Relaxed structures from a DFT study of the reaction I* + H* → HI(g) (recombinative desorption) at neighbouring atoms of two dimers in one row (Si-I and Ge-H) on otherwise clean Si(001)-2×1

They can include metastable forms, forms that only their symmetry keeps from distorting, and reference structures, such as a clean host or a free molecule. Many lattices were held, and may come from another functional. Learned potentials proposed many of the starting structures, and made any amorphous part.

A slab (1 Ge, 33 H, 1 I and 111 Si atoms), relaxed in r2SCAN+rVV10 with the first 64 atoms held:
146
Lattice="15.3748 0 0 0 15.3748 0 0 0 25" pbc="T T F"
H 1.922 0.789 6
H 5.766 0.789 6
H 9.609 0.789 6
H 13.453 0.789 6
H 1.922 3.055 6
H 5.766 3.055 6
H 9.609 3.055 6
H 13.453 3.055 6
H 1.922 4.633 6
H 5.766 4.633 6
H 9.609 4.633 6
H 13.453 4.633 6
H 1.922 6.899 6
H 5.766 6.899 6
H 9.609 6.899 6
H 13.453 6.899 6
H 1.922 8.476 6
H 5.766 8.476 6
H 9.609 8.476 6
H 13.453 8.476 6
H 1.922 10.742 6
H 5.766 10.742 6
H 9.609 10.742 6
H 13.453 10.742 6
H 1.922 12.32 6
H 5.766 12.32 6
H 9.609 12.32 6
H 13.453 12.32 6
H 1.922 14.586 6
H 5.766 14.586 6
H 9.609 14.586 6
H 13.453 14.586 6
Si 1.922 1.922 6.968
Si 5.766 1.922 6.968
Si 9.609 1.922 6.968
Si 13.453 1.922 6.968
Si 1.922 5.766 6.968
Si 5.766 5.766 6.968
Si 9.609 5.766 6.968
Si 13.453 5.766 6.968
Si 1.922 9.609 6.968
Si 5.766 9.609 6.968
Si 9.609 9.609 6.968
Si 13.453 9.609 6.968
Si 1.922 13.453 6.968
Si 5.766 13.453 6.968
Si 9.609 13.453 6.968
Si 13.453 13.453 6.968
Si 0 1.922 8.327
Si 3.844 1.922 8.327
Si 7.687 1.922 8.327
Si 11.531 1.922 8.327
Si 0 5.766 8.327
Si 3.844 5.766 8.327
Si 7.687 5.766 8.327
Si 11.531 5.766 8.327
Si 0 9.609 8.327
Si 3.844 9.609 8.327
Si 7.687 9.609 8.327
Si 11.531 9.609 8.327
Si 0 13.453 8.327
Si 3.844 13.453 8.327
Si 7.687 13.453 8.327
Si 11.531 13.453 8.327
Si 3.863 0 9.686
Si 7.628 -0.001 9.687
Si 11.543 0.002 9.687
Si 15.311 0.002 9.68
Si 3.896 3.841 9.672
Si 7.663 3.844 9.678
Si 11.589 3.844 9.681
Si 15.357 3.842 9.679
Si 3.859 7.687 9.679
Si 7.63 7.69 9.68
Si 11.554 7.689 9.679
Si 15.315 7.689 9.677
Si 3.908 11.534 9.676
Si 7.681 11.523 9.699
Si 11.588 11.526 9.692
Si 15.363 11.534 9.681
Si 1.891 -0.001 10.937
Si 1.948 3.843 10.936
Si 9.629 3.829 10.937
Si 1.893 7.69 10.935
Si 9.589 7.7 10.935
Si 1.956 11.537 10.937
Si 9.647 11.509 10.983
Si 9.581 15.355 10.953
Si 13.425 0.005 11.136
Si 5.778 3.83 11.119
Si 13.482 3.84 11.13
Si 5.737 7.696 11.128
Si 13.431 7.697 11.132
Si 5.787 11.546 11.133
Si 13.487 11.547 11.133
Si 5.74 15.368 11.144
Si 9.617 5.772 12.231
Si 1.918 1.922 12.261
Si 9.604 1.915 12.274
Si 1.919 5.766 12.257
Si 1.924 9.613 12.257
Si 9.603 9.563 12.329
Si 9.59 13.443 12.288
Si 1.923 13.456 12.269
Si 5.758 1.922 12.545
Si 13.449 1.926 12.548
Si 5.724 5.755 12.503
Si 13.471 5.766 12.522
Si 5.743 9.622 12.528
Si 13.476 9.625 12.532
Si 13.446 13.465 12.546
Si 5.781 13.455 12.563
Si 11.439 5.675 13.748
Si 7.757 5.77 13.714
Si 0.103 1.82 13.797
Si 7.777 1.801 13.81
Si 3.731 2.029 13.796
Si 11.422 2.036 13.802
Si 3.727 5.658 13.796
Si 0.108 5.875 13.794
Si 0.117 9.514 13.791
Si 7.752 9.647 13.775
Si 3.732 9.726 13.796
Si 11.489 9.793 13.828
Si 3.744 13.35 13.798
Si 11.422 13.37 13.799
Si 7.814 13.513 13.802
Si 0.1 13.567 13.799
Si 2.852 -0.001 14.534
Si 10.522 0.01 14.528
Si 0.991 3.846 14.529
Si 8.699 3.805 14.528
Si 2.855 7.694 14.525
Si 10.741 7.743 14.529
Si 0.99 11.544 14.534
Si 8.394 7.694 14.893
Ge 8.436 11.555 15.053
Si 10.919 3.875 15.235
Si 0.63 7.694 15.246
Si 8.302 15.355 15.226
Si 0.627 0.005 15.254
Si 3.215 3.844 15.256
Si 3.214 11.538 15.255
Si 10.919 11.576 15.275
H 7.779 11.523 16.443
I 7.803 7.58 17.288

A slab (1 Ge, 33 H, 1 I and 111 Si atoms), relaxed in r2SCAN+rVV10 with the first 64 atoms held:
146
Lattice="15.3748 0 0 0 15.3748 0 0 0 25" pbc="T T F"
H 1.922 0.789 6
H 5.766 0.789 6
H 9.609 0.789 6
H 13.453 0.789 6
H 1.922 3.055 6
H 5.766 3.055 6
H 9.609 3.055 6
H 13.453 3.055 6
H 1.922 4.633 6
H 5.766 4.633 6
H 9.609 4.633 6
H 13.453 4.633 6
H 1.922 6.899 6
H 5.766 6.899 6
H 9.609 6.899 6
H 13.453 6.899 6
H 1.922 8.476 6
H 5.766 8.476 6
H 9.609 8.476 6
H 13.453 8.476 6
H 1.922 10.742 6
H 5.766 10.742 6
H 9.609 10.742 6
H 13.453 10.742 6
H 1.922 12.32 6
H 5.766 12.32 6
H 9.609 12.32 6
H 13.453 12.32 6
H 1.922 14.586 6
H 5.766 14.586 6
H 9.609 14.586 6
H 13.453 14.586 6
Si 1.922 1.922 6.968
Si 5.766 1.922 6.968
Si 9.609 1.922 6.968
Si 13.453 1.922 6.968
Si 1.922 5.766 6.968
Si 5.766 5.766 6.968
Si 9.609 5.766 6.968
Si 13.453 5.766 6.968
Si 1.922 9.609 6.968
Si 5.766 9.609 6.968
Si 9.609 9.609 6.968
Si 13.453 9.609 6.968
Si 1.922 13.453 6.968
Si 5.766 13.453 6.968
Si 9.609 13.453 6.968
Si 13.453 13.453 6.968
Si 0 1.922 8.327
Si 3.844 1.922 8.327
Si 7.687 1.922 8.327
Si 11.531 1.922 8.327
Si 0 5.766 8.327
Si 3.844 5.766 8.327
Si 7.687 5.766 8.327
Si 11.531 5.766 8.327
Si 0 9.609 8.327
Si 3.844 9.609 8.327
Si 7.687 9.609 8.327
Si 11.531 9.609 8.327
Si 0 13.453 8.327
Si 3.844 13.453 8.327
Si 7.687 13.453 8.327
Si 11.531 13.453 8.327
Si 3.897 0.003 9.672
Si 11.588 -0.001 9.682
Si 15.356 0.002 9.679
Si 3.861 3.844 9.686
Si 7.625 3.844 9.684
Si 11.544 3.841 9.685
Si 15.311 3.844 9.681
Si 3.908 7.685 9.675
Si 7.682 7.693 9.697
Si 11.593 7.69 9.687
Si 15.365 7.685 9.683
Si 3.86 11.531 9.681
Si 7.628 11.528 9.682
Si 11.554 11.53 9.679
Si 15.315 11.53 9.677
Si 7.664 15.373 9.681
Si 1.948 0.003 10.934
Si 9.63 0.003 10.942
Si 1.89 3.846 10.938
Si 9.579 3.851 10.944
Si 1.959 7.684 10.938
Si 1.893 11.529 10.936
Si 9.59 11.514 10.935
Si 9.653 7.694 10.973
Si 5.778 0.016 11.121
Si 13.481 0.01 11.13
Si 13.424 3.844 11.136
Si 5.737 3.852 11.142
Si 5.786 7.675 11.131
Si 13.488 7.675 11.132
Si 5.737 11.525 11.135
Si 13.43 11.526 11.132
Si 9.607 13.437 12.243
Si 1.917 1.922 12.261
Si 9.602 1.921 12.271
Si 1.927 5.765 12.271
Si 9.596 5.761 12.278
Si 1.925 9.607 12.262
Si 9.606 9.633 12.303
Si 1.916 13.454 12.255
Si 5.757 1.926 12.544
Si 13.448 1.925 12.547
Si 13.447 5.759 12.548
Si 5.74 9.596 12.532
Si 13.471 9.598 12.53
Si 5.725 13.468 12.511
Si 13.468 13.46 12.522
Si 5.777 5.768 12.56
Si 7.754 13.462 13.729
Si 3.73 1.818 13.796
Si 11.417 1.831 13.798
Si 0.102 2.028 13.798
Si 7.774 2.066 13.809
Si 0.102 5.656 13.795
Si 7.815 5.712 13.789
Si 3.746 5.875 13.807
Si 11.421 5.863 13.802
Si 3.732 9.494 13.806
Si 11.473 9.456 13.816
Si 7.765 9.555 13.755
Si 0.111 9.71 13.79
Si 0.107 13.348 13.792
Si 3.721 13.566 13.795
Si 11.44 13.566 13.756
Si 0.99 0.002 14.529
Si 8.693 0.064 14.524
Si 2.854 3.85 14.535
Si 10.515 3.856 14.532
Si 0.989 7.68 14.528
Si 2.85 11.528 14.526
Si 10.761 11.505 14.562
Si 8.451 7.658 14.953
Ge 8.371 11.518 14.981
Si 8.293 3.884 15.238
Si 0.624 11.529 15.246
Si 10.914 15.371 15.234
Si 3.214 0.004 15.259
Si 0.628 3.844 15.252
Si 3.208 7.684 15.264
Si 10.874 7.662 15.258
H 8.003 11.564 16.468
I 7.292 7.717 17.153

A slab (1 Ge, 35 H, 1 I and 111 Si atoms), relaxed in r2SCAN+rVV10 with the first 64 atoms held:
148
Lattice="15.3748 0 0 0 15.3748 0 0 0 25" pbc="T T F"
H 1.922 0.789 6
H 5.766 0.789 6
H 9.609 0.789 6
H 13.453 0.789 6
H 1.922 3.055 6
H 5.766 3.055 6
H 9.609 3.055 6
H 13.453 3.055 6
H 1.922 4.633 6
H 5.766 4.633 6
H 9.609 4.633 6
H 13.453 4.633 6
H 1.922 6.899 6
H 5.766 6.899 6
H 9.609 6.899 6
H 13.453 6.899 6
H 1.922 8.476 6
H 5.766 8.476 6
H 9.609 8.476 6
H 13.453 8.476 6
H 1.922 10.742 6
H 5.766 10.742 6
H 9.609 10.742 6
H 13.453 10.742 6
H 1.922 12.32 6
H 5.766 12.32 6
H 9.609 12.32 6
H 13.453 12.32 6
H 1.922 14.586 6
H 5.766 14.586 6
H 9.609 14.586 6
H 13.453 14.586 6
Si 1.922 1.922 6.968
Si 5.766 1.922 6.968
Si 9.609 1.922 6.968
Si 13.453 1.922 6.968
Si 1.922 5.766 6.968
Si 5.766 5.766 6.968
Si 9.609 5.766 6.968
Si 13.453 5.766 6.968
Si 1.922 9.609 6.968
Si 5.766 9.609 6.968
Si 9.609 9.609 6.968
Si 13.453 9.609 6.968
Si 1.922 13.453 6.968
Si 5.766 13.453 6.968
Si 9.609 13.453 6.968
Si 13.453 13.453 6.968
Si 0 1.922 8.327
Si 3.844 1.922 8.327
Si 7.687 1.922 8.327
Si 11.531 1.922 8.327
Si 0 5.766 8.327
Si 3.844 5.766 8.327
Si 7.687 5.766 8.327
Si 11.531 5.766 8.327
Si 0 9.609 8.327
Si 3.844 9.609 8.327
Si 7.687 9.609 8.327
Si 11.531 9.609 8.327
Si 0 13.453 8.327
Si 3.844 13.453 8.327
Si 7.687 13.453 8.327
Si 11.531 13.453 8.327
Si 3.902 0.003 9.678
Si 7.674 0.002 9.687
Si 11.587 -0.001 9.687
Si 15.353 0.001 9.686
Si 3.862 3.843 9.684
Si 7.629 3.845 9.686
Si 11.546 3.842 9.683
Si 15.316 3.842 9.678
Si 3.901 7.686 9.676
Si 7.663 7.687 9.68
Si 11.585 7.689 9.682
Si 15.357 7.687 9.684
Si 3.862 11.531 9.683
Si 7.636 11.529 9.683
Si 11.556 11.531 9.679
Si 15.317 11.532 9.679
Si 1.949 0.001 10.938
Si 1.893 3.844 10.938
Si 9.585 3.847 10.949
Si 1.951 7.687 10.939
Si 9.627 7.698 10.938
Si 1.894 11.531 10.938
Si 9.595 11.523 10.94
Si 9.636 15.369 10.956
Si 5.788 0.01 11.129
Si 5.739 3.845 11.142
Si 13.429 3.834 11.129
Si 5.782 7.679 11.13
Si 13.475 7.689 11.133
Si 5.743 11.53 11.132
Si 13.434 11.537 11.133
Si 13.475 15.372 11.144
Si 1.921 1.923 12.264
Si 9.607 1.924 12.283
Si 1.925 5.765 12.266
Si 9.582 5.779 12.254
Si 1.921 9.609 12.265
Si 9.615 9.609 12.263
Si 9.639 13.439 12.261
Si 1.919 13.454 12.264
Si 13.467 5.756 12.526
Si 5.75 9.604 12.528
Si 13.457 9.613 12.534
Si 5.75 13.463 12.525
Si 5.764 1.924 12.551
Si 13.452 1.922 12.551
Si 5.767 5.764 12.551
Si 13.444 13.453 12.554
Si 11.429 5.794 13.75
Si 7.79 9.602 13.739
Si 7.787 13.441 13.742
Si 3.735 1.818 13.8
Si 11.429 1.812 13.819
Si 0.107 2.027 13.8
Si 7.784 2.048 13.819
Si 0.107 5.655 13.796
Si 7.806 5.694 13.783
Si 3.74 5.871 13.803
Si 3.736 9.501 13.799
Si 11.423 9.608 13.768
Si 0.102 9.719 13.793
Si 0.102 13.347 13.796
Si 11.409 13.502 13.798
Si 3.735 13.563 13.796
Si 8.715 0.047 14.536
Si 2.852 3.846 14.538
Si 10.489 3.813 14.543
Si 0.985 7.689 14.524
Si 2.858 11.532 14.532
Si 0.989 15.372 14.534
Si 8.375 7.667 14.931
Si 10.784 7.691 14.988
Ge 8.428 11.522 15.029
Si 10.871 11.542 14.991
Si 8.274 3.876 15.25
Si 10.926 15.348 15.229
Si 3.215 0.002 15.255
Si 0.624 3.843 15.258
Si 3.206 7.687 15.253
Si 0.631 11.532 15.251
H 11.294 7.667 16.387
H 7.84 11.54 16.445
H 11.39 11.521 16.389
I 7.424 7.725 17.214

A slab (1 Ge, 33 H, 1 I and 111 Si atoms), relaxed in r2SCAN+rVV10 with the first 64 atoms held:
146
Lattice="15.3748 0 0 0 15.3748 0 0 0 25" pbc="T T F"
H 1.922 0.789 6
H 5.766 0.789 6
H 9.609 0.789 6
H 13.453 0.789 6
H 1.922 3.055 6
H 5.766 3.055 6
H 9.609 3.055 6
H 13.453 3.055 6
H 1.922 4.633 6
H 5.766 4.633 6
H 9.609 4.633 6
H 13.453 4.633 6
H 1.922 6.899 6
H 5.766 6.899 6
H 9.609 6.899 6
H 13.453 6.899 6
H 1.922 8.476 6
H 5.766 8.476 6
H 9.609 8.476 6
H 13.453 8.476 6
H 1.922 10.742 6
H 5.766 10.742 6
H 9.609 10.742 6
H 13.453 10.742 6
H 1.922 12.32 6
H 5.766 12.32 6
H 9.609 12.32 6
H 13.453 12.32 6
H 1.922 14.586 6
H 5.766 14.586 6
H 9.609 14.586 6
H 13.453 14.586 6
Si 1.922 1.922 6.968
Si 5.766 1.922 6.968
Si 9.609 1.922 6.968
Si 13.453 1.922 6.968
Si 1.922 5.766 6.968
Si 5.766 5.766 6.968
Si 9.609 5.766 6.968
Si 13.453 5.766 6.968
Si 1.922 9.609 6.968
Si 5.766 9.609 6.968
Si 9.609 9.609 6.968
Si 13.453 9.609 6.968
Si 1.922 13.453 6.968
Si 5.766 13.453 6.968
Si 9.609 13.453 6.968
Si 13.453 13.453 6.968
Si 0 1.922 8.327
Si 3.844 1.922 8.327
Si 7.687 1.922 8.327
Si 11.531 1.922 8.327
Si 0 5.766 8.327
Si 3.844 5.766 8.327
Si 7.687 5.766 8.327
Si 11.531 5.766 8.327
Si 0 9.609 8.327
Si 3.844 9.609 8.327
Si 7.687 9.609 8.327
Si 11.531 9.609 8.327
Si 0 13.453 8.327
Si 3.844 13.453 8.327
Si 7.687 13.453 8.327
Si 11.531 13.453 8.327
Si 3.901 0.003 9.676
Si 7.671 0.001 9.684
Si 11.586 -0.001 9.687
Si 15.354 0.001 9.685
Si 3.862 3.843 9.684
Si 7.627 3.845 9.684
Si 11.545 3.842 9.684
Si 15.317 3.842 9.677
Si 3.902 7.685 9.676
Si 7.667 7.687 9.684
Si 11.583 7.689 9.685
Si 15.358 7.687 9.683
Si 3.863 11.532 9.682
Si 7.64 11.528 9.687
Si 11.556 11.531 9.681
Si 15.318 11.532 9.678
Si 1.949 0.002 10.937
Si 1.893 3.844 10.937
Si 9.581 3.846 10.947
Si 1.952 7.686 10.938
Si 1.895 11.531 10.937
Si 9.629 7.692 10.95
Si 9.6 11.518 10.95
Si 9.632 15.368 10.954
Si 5.786 0.014 11.126
Si 13.477 0 11.141
Si 5.737 3.847 11.14
Si 13.43 3.835 11.126
Si 5.783 7.679 11.13
Si 13.477 7.688 11.132
Si 5.743 11.532 11.132
Si 13.435 11.539 11.132
Si 1.919 1.923 12.263
Si 9.603 1.922 12.276
Si 1.926 5.765 12.265
Si 9.579 5.771 12.264
Si 1.924 9.609 12.262
Si 9.611 9.604 12.283
Si 9.637 13.438 12.265
Si 1.921 13.454 12.261
Si 5.763 1.926 12.549
Si 13.452 1.924 12.548
Si 13.474 5.756 12.523
Si 5.748 9.604 12.527
Si 13.471 9.613 12.529
Si 5.747 13.468 12.521
Si 13.451 13.456 12.55
Si 5.766 5.763 12.551
Si 7.777 9.6 13.747
Si 7.781 13.446 13.741
Si 3.733 1.819 13.798
Si 11.426 1.824 13.806
Si 0.105 2.027 13.8
Si 7.783 2.052 13.817
Si 0.11 5.654 13.797
Si 7.8 5.69 13.787
Si 11.444 5.793 13.752
Si 3.74 5.871 13.802
Si 3.737 9.501 13.798
Si 11.451 9.613 13.774
Si 0.11 9.718 13.793
Si 0.106 13.347 13.794
Si 11.421 13.524 13.793
Si 3.735 13.566 13.795
Si 0.992 -0.001 14.531
Si 8.711 0.052 14.53
Si 2.848 3.846 14.536
Si 10.494 3.823 14.538
Si 0.988 7.687 14.525
Si 2.86 11.533 14.528
Si 8.368 7.663 14.926
Si 10.769 7.692 14.934
Si 10.853 11.555 14.926
Ge 8.418 11.525 15.027
Si 0.635 11.533 15.248
Si 10.925 15.367 15.222
Si 3.216 0.004 15.255
Si 0.623 3.842 15.26
Si 8.28 3.875 15.252
Si 3.209 7.687 15.253
H 7.85 11.552 16.451
I 7.428 7.723 17.215
